Relaxed structures from a DFT study of these cases:
- C on Si's site with added F near the interface of SiO2 on the polar faces of 4H-SiC
- C on Si's site near the interface of SiO2 on the polar faces of 4H-SiC

They can include metastable forms and reference structures, such as a clean host or a free molecule. Learned potentials proposed many of the starting structures, and made any amorphous part.

A periodic cell (C92FH8O63Si119, net moment 1 μB), relaxed in r2SCAN:
283
Lattice="11.0972 0 0 -0.4268 11.089 0 -0.8096 0.6209 25.9901" pbc="T T T"
C 4.031 4.678 0.514
C 3.134 7.664 0.626
C 10.821 0.17 0.747
C 7.93 1.089 0.731
C 4.907 1.672 0.652
C 0.939 5.344 0.728
C 6.122 6.907 0.688
C 8.246 9.075 0.687
C 1.857 2.43 0.763
C 9.983 3.101 0.781
C 7.003 3.936 0.783
C 9.152 6.114 0.804
C 0.151 8.334 0.793
C 5.268 9.857 0.773
C 2.283 10.598 0.762
Si 3.599 2.939 1.237
Si 2.718 5.896 1.181
Si 5.709 5.177 1.297
Si 7.816 7.367 1.33
Si 4.839 8.126 1.324
Si 1.86 8.853 1.35
Si 9.954 9.558 1.349
Si 7 10.37 1.251
Si 1.428 0.708 1.376
Si 6.569 2.221 1.355
Si 0.574 3.626 1.39
Si 8.709 4.366 1.391
Si -0.257 6.629 1.429
Si 4.001 11.081 1.363
Si 9.602 1.417 1.491
C 6.57 2.2 3.244
C 3.594 2.941 3.167
C 5.699 5.159 3.199
C 2.707 5.89 3.151
C 7.83 7.372 3.202
C 4.834 8.113 3.205
C 1.862 8.834 3.247
C 9.97 9.595 3.217
C 6.999 10.367 3.169
C 4 11.071 3.243
C 1.438 0.717 3.258
C 9.571 1.45 3.329
C 0.586 3.661 3.274
C 8.709 4.409 3.267
C -0.267 6.62 3.282
Si 5.285 3.433 3.846
Si 2.314 4.165 3.83
Si 4.414 6.384 3.828
Si 9.537 7.884 3.817
Si 6.545 8.629 3.803
Si 6.137 0.476 3.857
Si 3.157 1.219 3.856
Si 0.182 1.944 3.925
Si 8.272 2.694 3.909
Si 10.411 4.898 3.91
Si 7.415 5.648 3.85
Si 1.429 7.104 3.902
Si 3.564 9.339 3.871
Si 0.586 10.073 3.871
Si 8.69 10.811 3.877
C 9.497 7.946 5.644
C 6.132 0.465 5.75
C 5.301 3.424 5.747
C 2.33 4.149 5.744
C 7.435 5.667 5.747
C 4.421 6.377 5.734
C 6.522 8.641 5.69
C 3.166 1.205 5.76
C 0.182 1.946 5.803
C 8.275 2.703 5.806
C 10.407 4.895 5.807
C 1.363 7.077 5.846
C 3.552 9.32 5.769
C 0.59 10.074 5.764
C 8.681 10.835 5.757
Si 7.819 7.443 6.275
Si 1.466 0.702 6.399
Si 9.559 1.458 6.397
Si 6.569 2.178 6.388
Si 3.612 2.917 6.393
Si 0.634 3.673 6.397
Si 8.714 4.433 6.443
Si 5.733 5.151 6.359
Si 2.732 5.858 6.408
Si 10.575 6.665 6.418
Si 4.854 8.102 6.362
Si 1.841 8.806 6.413
Si 9.966 9.622 6.36
Si 6.98 10.335 6.378
Si 4.005 11.042 6.39
C 8.028 7.501 8.106
C 5.846 5.12 8.241
C 9.555 6.918 8.204
C 9.98 9.681 8.243
C 1.5 0.668 8.29
C 9.588 1.443 8.27
C 6.601 2.149 8.271
C 3.669 2.877 8.298
C 0.71 3.596 8.284
C 2.936 5.767 8.303
C 4.941 8.061 8.257
C 1.819 8.734 8.293
C 6.989 10.348 8.273
C 4.017 10.999 8.288
C 8.826 4.43 8.366
F 0.604 6.371 8.474
Si -0.222 0.236 8.908
Si 7.889 0.951 8.921
Si 4.909 1.626 8.947
Si 1.976 2.352 8.939
Si 10.095 3.117 8.895
Si 7.064 3.862 8.871
Si 4.19 4.58 8.932
Si 6.308 6.842 8.851
Si 3.216 7.533 8.918
Si -0.065 8.289 8.883
Si 8.297 9.162 8.86
Si 5.316 9.787 8.912
Si 2.305 10.471 8.913
C 9.316 5.732 9.039
Si 1.394 5.097 9.063
C 9.216 5.95 10.536
C 7.019 3.799 10.717
C 7.91 0.897 10.834
C 1.959 2.361 10.849
C 10.111 3.039 10.751
C 4.11 4.57 10.845
C 6.221 6.798 10.752
C 3.225 7.524 10.824
C 0.176 8.225 10.761
C 8.324 9.024 10.758
C 5.335 9.755 10.818
C 2.341 10.475 10.802
C -0.635 11.241 10.802
C 4.911 1.605 10.878
C 1.15 5.253 10.881
Si 8.769 4.264 11.136
Si 7.948 7.244 11.305
Si 1.504 0.629 11.422
Si 5.834 5.064 11.405
Si -0.225 6.474 11.353
Si 4.946 8.025 11.444
Si 1.903 8.744 11.393
Si 10.032 9.505 11.388
Si 7.048 10.246 11.432
Si 9.623 1.378 11.474
Si 6.632 2.12 11.472
Si 3.652 2.861 11.519
Si 0.655 3.55 11.514
Si 2.845 5.802 11.499
Si 4.041 10.953 11.479
C 8.779 4.29 12.853
C 7.959 7.224 13.226
C 1.509 0.634 13.28
C 5.862 5.051 13.288
C -0.251 6.475 13.265
C 1.9 8.745 13.277
C 10.049 9.519 13.258
C 7.054 10.24 13.322
C 6.652 2.134 13.407
C 0.607 3.575 13.45
C 2.835 5.817 13.394
C 4.96 8.012 13.391
C 4.047 10.934 13.401
C 9.617 1.409 13.453
C 3.625 2.879 13.482
Si 7.682 5.406 13.805
Si 9.638 7.768 13.82
Si 8.389 2.837 13.912
Si 10.235 4.748 13.872
Si 4.602 6.267 13.945
Si 1.448 7.025 13.888
Si 6.709 8.478 13.928
Si 0.65 9.998 13.888
Si 8.761 10.731 13.934
Si 6.197 0.379 13.972
Si 3.198 1.102 13.974
Si 0.257 1.824 14.019
Si 5.388 3.378 13.983
Si 3.585 9.167 14.02
Si 2.292 4.149 14.072
C 8.759 4.384 15.173
H 1.253 7.095 15.333
O 9.58 7.888 15.456
O 0.705 10.162 15.538
O 6.074 0.374 15.588
O 2.991 0.979 15.605
O 5.543 3.599 15.615
O 4.839 6.143 15.575
O 7.034 8.489 15.563
O 3.347 8.89 15.638
O 8.764 10.461 15.563
O 0.457 1.607 15.678
O 2.033 4.43 15.686
Si 8.524 8.942 16.114
Si 1.565 0.495 16.231
H 8.74 4.438 16.259
Si 5.222 4.89 16.542
Si 6.239 0.711 17.146
H 10.428 1.695 17.128
Si 2.429 5.098 17.118
O 2.461 6.714 17.092
Si 3.096 8.211 17.108
O 7.471 1.745 17.295
O 3.915 4.548 17.433
O 4.906 1.431 17.742
O 6.31 5.253 17.675
O 8.777 8.9 17.683
O 4.556 8.154 17.789
O 1.254 11.471 17.832
O 6.096 10.375 17.88
O 10.025 1.48 17.982
O 2.102 9.069 18.059
O 1.528 4.553 18.345
Si 8.612 2.12 18.38
O 8.739 3.741 18.504
Si 5.594 9.033 18.646
O 8.967 6.442 18.688
Si 8.408 7.946 18.93
Si 1.494 10.287 18.941
O 6.796 8.029 19.042
Si 4.581 2.184 19.147
O 3.022 2.582 19.298
Si 5.912 5.003 19.269
O 5.523 3.445 19.42
Si 8.726 5.04 19.476
O 0.07 9.998 19.637
Si 1.906 3.679 19.673
H 4.86 5.896 19.745
O 8.133 1.44 19.77
O 4.872 9.511 19.998
O 7.259 5.193 20.148
O 0.557 2.959 20.211
O 2.519 10.623 20.17
O 4.988 1.119 20.282
O 9.066 8.555 20.259
O 9.834 4.837 20.625
Si 4.071 10.727 20.675
Si 10.089 9.68 20.799
O 2.438 4.642 20.895
Si 8.652 1.151 21.267
Si -0.5 3.571 21.293
O 9.226 10.962 21.282
O 9.528 2.448 21.712
O 1.037 6.693 21.751
O -0.229 9.036 22.065
O 7.335 0.936 22.207
Si 1.64 5.245 22.181
O 4.516 10.654 22.231
O 0.408 4.203 22.501
Si 0.186 7.645 22.749
Si 5.599 11.546 23.064
O 9.948 6.818 23.191
O 2.506 5.522 23.519
O 5.179 1.598 23.803
O 1.126 7.93 24.041
O 8.798 4.507 24.095
O 4.111 3.739 24.245
O 9.725 2.086 24.306
O 5.05 6.035 24.308
O 3.903 8.228 24.264
O 6.646 8.294 24.27
O 2.34 10.151 24.332
O 8.682 10.426 24.323
O 6.134 10.705 24.323
O -0.03 11.298 24.325
O 2.598 1.625 24.377
Si 9.564 5.917 24.47
Si 3.658 5.212 24.618
Si 4.058 2.238 24.753
Si 5.289 7.559 24.813
Si 2.407 8.596 24.766
Si 7.292 9.716 24.83
Si 10.029 0.594 24.876
Si 1.466 11.362 24.907
Si 8.763 3.173 25.044
O 7.405 2.201 25.323
O -0.121 5.703 25.288
O 8.525 6.812 25.345
H 0.963 3.069 25.658
H 6.227 4.544 25.678
H -0.665 8.901 25.688
H 4.417 10.488 25.671

A periodic cell (C92FH8O63Si119, net moment 1 μB), relaxed in r2SCAN:
283
Lattice="11.0972 0 0 -0.4268 11.089 0 -0.8096 0.6209 25.9901" pbc="T T T"
C 4.039 4.628 0.514
C 4.909 1.624 0.644
C 3.147 7.614 0.631
C 10.83 0.107 0.748
C 7.939 1.033 0.73
C 0.948 5.293 0.735
C 6.132 6.854 0.697
C 8.253 9.019 0.693
C 1.862 2.377 0.763
C 9.992 3.046 0.783
C 7.012 3.884 0.783
C 9.159 6.06 0.815
C 0.16 8.277 0.802
C 5.28 9.805 0.778
C 2.293 10.548 0.756
Si 3.604 2.889 1.235
Si 2.729 5.846 1.18
Si 6.574 2.166 1.344
Si 5.717 5.123 1.301
Si 7.825 7.312 1.343
Si 4.854 8.075 1.335
Si 1.871 8.805 1.346
Si 7.01 10.311 1.263
Si 1.436 0.653 1.373
Si 0.58 3.572 1.391
Si 8.717 4.311 1.397
Si -0.251 6.575 1.442
Si 9.961 9.496 1.359
Si 4.01 11.031 1.357
Si 9.612 1.357 1.486
C 2.719 5.836 3.143
C 6.571 2.14 3.227
C 3.599 2.888 3.163
C 5.707 5.105 3.204
C 7.839 7.309 3.221
C 4.853 8.06 3.221
C 1.878 8.787 3.24
C 9.976 9.524 3.235
C 7.008 10.299 3.185
C 4.01 11.021 3.237
C 1.447 0.659 3.255
C 9.582 1.381 3.317
C 0.593 3.604 3.275
C 8.716 4.349 3.272
C -0.258 6.566 3.3
Si 5.292 3.376 3.842
Si 2.32 4.112 3.826
Si 4.422 6.331 3.832
Si 9.533 7.817 3.849
Si 6.566 8.559 3.841
Si 6.147 0.418 3.854
Si 3.165 1.167 3.852
Si 0.187 1.884 3.919
Si 8.276 2.621 3.889
Si 10.417 4.836 3.923
Si 7.421 5.585 3.87
Si 1.455 7.059 3.874
Si 3.581 9.293 3.867
Si 0.594 10.017 3.871
Si 8.7 10.749 3.883
C 6.145 0.402 5.743
C 5.303 3.369 5.741
C 2.335 4.105 5.738
C 4.419 6.33 5.739
C 9.503 7.86 5.706
C 3.171 1.157 5.757
C 0.186 1.883 5.792
C 8.28 2.618 5.752
C 10.425 4.854 5.826
C 7.433 5.589 5.766
C 1.421 7.055 5.808
C 6.56 8.552 5.753
C 3.579 9.284 5.763
C 0.6 10.016 5.766
C 8.695 10.759 5.761
Si -0.372 6.642 6.329
Si 1.472 0.648 6.397
Si 9.557 1.392 6.382
Si 6.578 2.121 6.374
Si 3.613 2.872 6.388
Si 0.647 3.603 6.401
Si 5.72 5.1 6.364
Si 2.729 5.816 6.391
Si 7.837 7.32 6.388
Si 4.859 8.05 6.381
Si 1.881 8.784 6.396
Si 9.977 9.555 6.377
Si 6.992 10.274 6.389
Si 4.021 11.006 6.388
Si 8.709 4.337 6.454
C 9.59 1.348 8.249
C 5.758 5.092 8.241
C 10.335 6.965 8.215
C 1.504 0.583 8.286
C 6.562 2.09 8.251
C 3.644 2.844 8.291
C 0.738 3.438 8.269
C 8.719 4.18 8.251
C 2.793 5.789 8.298
C 7.879 7.356 8.305
C 4.885 8.037 8.277
C 1.905 8.746 8.286
C 9.991 9.573 8.262
C 6.993 10.295 8.278
C 4.029 10.984 8.286
F -0.074 5.586 8.587
Si 10.043 3.062 8.832
Si 7.037 3.817 8.811
Si 7.877 0.923 8.903
Si 4.902 1.611 8.937
Si 1.972 2.265 8.931
Si 4.11 4.558 8.928
C 9.088 6.72 8.938
Si 6.175 6.809 8.908
Si 3.192 7.529 8.944
Si 0.187 8.408 8.941
Si 8.278 9.106 8.91
Si 5.309 9.767 8.925
Si 2.349 10.471 8.924
Si -0.658 11.268 8.9
Si 1.362 4.978 9.081
C 9.167 6.269 10.433
C 10.087 3.103 10.693
C 6.991 3.853 10.663
C 7.894 0.94 10.815
C 1.944 2.379 10.84
C 4.068 4.595 10.837
C 6.176 6.834 10.796
C 3.206 7.555 10.845
C 0.222 8.328 10.797
C 8.302 9.095 10.796
C 5.324 9.784 10.831
C 2.351 10.513 10.813
C -0.646 11.283 10.793
C 4.903 1.64 10.867
Si 8.762 4.435 10.905
C 1.127 5.298 10.881
Si -0.241 6.581 11.319
Si 1.493 0.66 11.425
Si 9.606 1.446 11.434
Si 6.627 2.183 11.432
Si 5.803 5.088 11.389
Si 7.894 7.348 11.361
Si 1.924 8.803 11.441
Si 10.021 9.568 11.406
Si 7.03 10.311 11.444
Si 3.632 2.884 11.513
Si 0.625 3.58 11.486
Si 2.818 5.833 11.51
Si 4.92 8.063 11.477
Si 4.043 10.998 11.488
C 8.778 4.434 12.68
C -0.266 6.555 13.231
C 1.495 0.681 13.282
C 5.84 5.095 13.269
C 7.924 7.302 13.255
C 1.899 8.803 13.311
C 10.034 9.582 13.268
C 7.037 10.305 13.332
C 9.602 1.479 13.41
C 6.647 2.202 13.362
C 0.588 3.627 13.421
C 2.818 5.864 13.4
C 4.941 8.067 13.418
C 4.041 10.991 13.411
C 3.61 2.924 13.476
Si 7.668 5.467 13.731
Si 8.386 2.937 13.771
Si 10.213 4.819 13.775
Si 9.617 7.832 13.823
Si 4.59 6.312 13.946
Si 1.432 7.076 13.889
Si 0.635 10.053 13.902
Si 8.743 10.806 13.93
Si 6.193 0.456 13.964
Si 3.184 1.153 13.978
Si 0.238 1.881 14.004
Si 5.38 3.428 13.966
Si 6.685 8.549 13.959
Si 3.579 9.227 14.048
Si 2.272 4.194 14.062
C 8.743 4.429 15.04
H 1.212 7.123 15.332
O 9.567 7.951 15.458
O 6.069 0.468 15.579
O 2.97 1.032 15.61
O 5.545 3.635 15.6
O 4.838 6.178 15.573
O 7.021 8.572 15.59
O 0.685 10.213 15.55
O 8.76 10.534 15.562
O 0.435 1.657 15.666
O 2.012 4.463 15.68
O 3.341 8.952 15.664
H 8.72 4.435 16.127
Si 8.522 9.016 16.12
Si 1.543 0.549 16.235
Si 5.218 4.919 16.533
Si 6.232 0.764 17.144
H 10.406 1.738 17.113
Si 2.421 5.131 17.108
O 2.456 6.748 17.081
Si 3.085 8.247 17.119
O 7.461 1.796 17.315
O 3.907 4.577 17.417
O 6.305 5.28 17.667
O 8.791 8.96 17.688
O 4.897 1.47 17.752
O 4.544 8.183 17.799
O 6.086 10.413 17.85
O 1.236 11.508 17.837
O 10.021 1.52 17.973
O 2.086 9.099 18.07
O 1.524 4.59 18.341
Si 8.613 2.159 18.389
O 8.743 3.782 18.506
Si 5.594 9.075 18.629
O 8.972 6.487 18.688
Si 8.412 7.993 18.923
Si 1.486 10.325 18.946
O 6.799 8.072 19.018
Si 4.573 2.224 19.155
O 3.011 2.611 19.294
Si 5.907 5.044 19.262
O 5.508 3.49 19.428
Si 8.725 5.083 19.475
Si 1.897 3.71 19.667
H 4.857 5.943 19.732
O 0.074 10.028 19.662
O 8.147 1.468 19.78
O 4.886 9.563 19.983
O 7.255 5.238 20.139
O 0.543 2.997 20.202
O 2.524 10.662 20.165
O 4.983 1.166 20.297
O 9.054 8.596 20.263
O 9.824 4.874 20.633
Si 4.074 10.765 20.671
Si 10.089 9.702 20.818
O 2.438 4.663 20.893
Si 8.661 1.176 21.28
Si -0.508 3.604 21.293
O 9.243 10.993 21.306
O 9.524 2.482 21.723
O 1.038 6.705 21.758
O -0.246 9.031 22.082
O 7.345 0.943 22.218
Si 1.644 5.258 22.184
O 4.52 10.667 22.226
O 0.409 4.22 22.502
Si 0.175 7.639 22.761
Si 5.615 11.531 23.071
O 9.947 6.794 23.205
O 2.515 5.527 23.521
O 5.202 1.575 23.83
O 8.816 4.459 24.098
O 1.115 7.914 24.057
O 4.071 3.696 24.226
O 9.745 2.03 24.309
O 5.065 5.979 24.317
O 3.911 8.168 24.269
O 6.651 8.243 24.275
O 2.369 10.106 24.336
O 8.69 10.369 24.326
O 6.145 10.657 24.309
O -0.02 11.232 24.324
O 2.601 1.571 24.366
Si 9.572 5.876 24.475
Si 3.658 5.175 24.617
Si 4.052 2.199 24.75
Si 5.298 7.505 24.82
Si 2.419 8.551 24.771
Si 7.296 9.666 24.832
Si 1.478 11.308 24.903
Si 9.613 11.623 24.877
Si 8.78 3.12 25.043
O 7.426 2.138 25.321
O -0.114 5.663 25.293
O 8.527 6.761 25.356
H 0.967 3.015 25.658
H 6.238 4.5 25.678
H -0.661 8.84 25.697
H 4.435 10.432 25.676

A periodic cell (C92FH8O63Si119, net moment 1 μB), relaxed in r2SCAN:
283
Lattice="11.0972 0 0 -0.4268 11.089 0 -0.8096 0.6209 25.9901" pbc="T T T"
C 4.037 4.663 0.506
C 4.912 1.661 0.646
C 3.136 7.649 0.615
C 7.935 1.076 0.725
C 0.944 5.328 0.73
C 6.13 6.894 0.693
C 8.25 9.057 0.697
C 10.823 0.14 0.764
C 1.861 2.409 0.759
C 9.987 3.082 0.786
C 7.009 3.923 0.779
C 9.157 6.097 0.813
C 0.153 8.315 0.8
C 5.273 9.845 0.765
C 2.29 10.585 0.755
Si 3.603 2.925 1.232
Si 2.725 5.88 1.17
Si 7.005 10.361 1.244
Si 5.713 5.162 1.293
Si 7.825 7.352 1.347
Si 4.84 8.114 1.31
Si 1.864 8.841 1.339
Si 1.433 0.687 1.377
Si 6.574 2.209 1.351
Si 0.58 3.605 1.385
Si 8.712 4.349 1.394
Si -0.253 6.613 1.438
Si 9.954 9.527 1.376
Si 4.007 11.07 1.356
Si 9.605 1.396 1.495
C 2.719 5.872 3.131
C 6.576 2.193 3.24
C 3.598 2.927 3.161
C 5.703 5.147 3.195
C 7.838 7.359 3.232
C 4.829 8.104 3.186
C 1.867 8.825 3.232
C 7.004 10.364 3.158
C 4.007 11.066 3.235
C 1.442 0.693 3.258
C 9.574 1.423 3.334
C 0.595 3.635 3.265
C 8.712 4.393 3.269
C -0.255 6.599 3.294
C 9.968 9.549 3.258
Si 5.287 3.422 3.843
Si 2.319 4.151 3.822
Si 4.42 6.374 3.816
Si 6.532 8.634 3.774
Si 6.142 0.473 3.852
Si 3.158 1.207 3.853
Si 0.187 1.92 3.921
Si 8.28 2.676 3.911
Si 10.423 4.87 3.901
Si 7.413 5.628 3.86
Si 1.458 7.093 3.87
Si 9.551 7.832 3.893
Si 3.565 9.338 3.855
Si 0.587 10.05 3.879
Si 8.695 10.782 3.89
C 6.484 8.674 5.636
C 6.137 0.48 5.746
C 5.301 3.422 5.744
C 2.334 4.143 5.734
C 4.428 6.378 5.725
C 3.16 1.2 5.756
C 0.187 1.91 5.795
C 8.295 2.688 5.808
C 10.441 4.858 5.778
C 7.426 5.652 5.76
C 1.441 7.08 5.784
C 9.53 7.826 5.785
C 3.547 9.34 5.751
C 0.585 10.045 5.774
C 8.692 10.783 5.774
Si 7.733 7.46 6.233
Si 4.824 8.116 6.346
Si 1.464 0.678 6.404
Si 9.569 1.418 6.397
Si 6.579 2.192 6.388
Si 3.608 2.915 6.387
Si 0.644 3.631 6.392
Si 8.752 4.425 6.443
Si 5.72 5.15 6.36
Si 2.744 5.858 6.391
Si -0.278 6.561 6.44
Si 1.857 8.808 6.399
Si 9.975 9.545 6.397
Si 6.969 10.34 6.371
Si 4.009 11.058 6.385
F 8.509 6.652 8.088
C 7.514 7.67 8.073
C 5.766 5.146 8.245
C 4.791 8.122 8.248
C 1.483 0.649 8.294
C 9.599 1.364 8.268
C 6.618 2.199 8.27
C 3.644 2.89 8.288
C 0.71 3.575 8.265
C 2.793 5.827 8.287
C 1.839 8.766 8.29
C 9.986 9.503 8.281
C 6.961 10.369 8.27
C 4.016 11.046 8.284
C 8.936 4.393 8.364
C -0.241 6.408 8.36
Si 7.879 0.966 8.919
Si 4.912 1.675 8.944
Si 1.954 2.368 8.932
Si 10.128 3.046 8.888
Si 7.082 3.93 8.87
Si 4.074 4.605 8.926
Si 1.119 5.272 8.947
Si 6.03 6.891 8.873
Si 3.141 7.566 8.919
Si 0.135 8.217 8.932
Si 8.246 9.173 8.887
Si 5.278 9.818 8.917
Si 2.315 10.5 8.92
Si -0.653 11.232 8.916
C 9.752 5.57 9.095
C 9.312 5.967 10.508
C 10.11 3.026 10.745
C 7.022 3.836 10.712
C 7.903 0.909 10.831
C 1.949 2.374 10.842
C 4.081 4.588 10.834
C 1.124 5.29 10.848
C 6.183 6.816 10.754
C 3.209 7.546 10.826
C 0.205 8.254 10.812
C 8.317 9.035 10.765
C 5.324 9.773 10.82
C 2.345 10.496 10.809
C -0.639 11.235 10.807
C 4.91 1.634 10.874
Si 8.789 4.283 11.109
Si 7.947 7.247 11.258
Si 1.498 0.646 11.423
Si 5.808 5.079 11.396
Si -0.193 6.5 11.403
Si 1.913 8.772 11.43
Si 10.036 9.511 11.401
Si 7.037 10.262 11.436
Si 9.621 1.381 11.474
Si 6.632 2.147 11.463
Si 3.636 2.88 11.512
Si 0.651 3.58 11.486
Si 2.811 5.816 11.475
Si 4.923 8.047 11.459
Si 4.04 10.981 11.482
C 8.784 4.312 12.831
C 7.958 7.231 13.194
C 1.503 0.65 13.281
C 5.851 5.065 13.278
C -0.247 6.495 13.299
C 1.905 8.77 13.305
C 10.042 9.53 13.269
C 7.048 10.255 13.321
C 6.649 2.155 13.397
C 0.602 3.593 13.437
C 2.822 5.834 13.382
C 4.949 8.03 13.397
C 4.045 10.957 13.405
C 9.611 1.42 13.452
C 3.617 2.897 13.477
Si 7.676 5.417 13.782
Si 9.63 7.779 13.823
Si 8.387 2.856 13.894
Si 10.233 4.763 13.869
Si 4.589 6.279 13.936
Si 1.453 7.044 13.908
Si 6.705 8.486 13.913
Si 0.643 10.017 13.899
Si 8.754 10.745 13.939
Si 6.195 0.401 13.969
Si 3.192 1.122 13.974
Si 0.253 1.844 14.014
Si 5.381 3.394 13.976
Si 3.587 9.191 14.038
Si 2.282 4.169 14.064
C 8.749 4.395 15.155
H 1.275 7.117 15.353
O 9.559 7.893 15.457
O 7.024 8.49 15.548
O 0.694 10.184 15.548
O 6.078 0.396 15.586
O 2.986 0.999 15.606
O 5.541 3.611 15.608
O 4.824 6.152 15.567
O 8.747 10.471 15.568
O 0.454 1.63 15.676
O 2.025 4.452 15.681
O 3.357 8.915 15.657
Si 8.507 8.95 16.113
Si 1.559 0.518 16.235
H 8.721 4.443 16.24
Si 5.216 4.901 16.535
Si 6.239 0.716 17.147
H 10.421 1.708 17.122
Si 2.426 5.11 17.115
O 2.462 6.727 17.105
Si 3.099 8.223 17.119
O 7.464 1.756 17.305
O 3.911 4.554 17.426
O 6.304 5.268 17.666
O 8.762 8.906 17.681
O 4.902 1.424 17.75
O 4.557 8.155 17.801
O 1.253 11.488 17.836
O 6.101 10.375 17.869
O 10.022 1.488 17.975
O 2.105 9.084 18.067
O 1.524 4.56 18.341
Si 8.612 2.127 18.383
O 8.741 3.749 18.505
Si 5.597 9.041 18.648
O 8.968 6.449 18.692
Si 8.405 7.953 18.931
Si 1.496 10.304 18.945
Si 4.579 2.191 19.148
O 6.795 8.035 19.053
O 3.021 2.589 19.294
Si 5.908 5.013 19.26
O 5.523 3.453 19.406
Si 8.723 5.046 19.478
O 0.073 10.01 19.643
Si 1.904 3.685 19.668
H 4.854 5.9 19.74
O 8.142 1.446 19.776
O 4.876 9.533 19.995
O 7.254 5.201 20.142
O 0.553 2.967 20.207
O 2.521 10.64 20.175
O 4.987 1.138 20.296
O 9.069 8.564 20.257
O 9.826 4.84 20.633
Si 4.073 10.742 20.679
Si 10.093 9.684 20.802
O 2.439 4.645 20.891
Si 8.659 1.155 21.274
Si -0.501 3.575 21.295
O 9.233 10.966 21.29
O 9.533 2.451 21.722
O 1.032 6.69 21.748
O -0.23 9.032 22.067
O 7.343 0.934 22.213
Si 1.643 5.246 22.179
O 4.522 10.655 22.234
O 0.412 4.204 22.501
Si 0.182 7.64 22.748
Si 5.61 11.538 23.069
O 9.945 6.812 23.197
O 2.514 5.525 23.514
O 5.192 1.588 23.812
O 1.127 7.921 24.037
O 8.806 4.492 24.098
O 4.106 3.727 24.231
O 9.733 2.064 24.323
O 5.059 6.02 24.309
O 3.912 8.213 24.265
O 6.654 8.278 24.272
O 2.348 10.138 24.324
O 8.691 10.403 24.332
O 6.146 10.691 24.324
O -0.026 11.279 24.33
O 2.604 1.61 24.37
Si 9.565 5.907 24.473
Si 3.663 5.2 24.612
Si 4.061 2.228 24.749
Si 5.298 7.544 24.816
Si 2.413 8.583 24.758
Si 7.299 9.697 24.837
Si 1.474 11.347 24.902
Si 9.607 11.658 24.89
Si 8.769 3.158 25.047
O 7.407 2.192 25.321
O -0.121 5.694 25.29
O 8.524 6.797 25.354
H 0.969 3.042 25.654
H 6.234 4.532 25.675
H -0.679 8.885 25.695
H 4.422 10.481 25.663
